crystal & symmetry & case & method & one-dimensional root-mean-square displacement of germanium at 298 K from r2SCAN [angstrom] \\
\hline
Mg$_{32}$GeSi$_{15}$ & Im$\bar{3}$m, no. 229 & element: Ge & r2SCAN, harmonic & 0.082 \\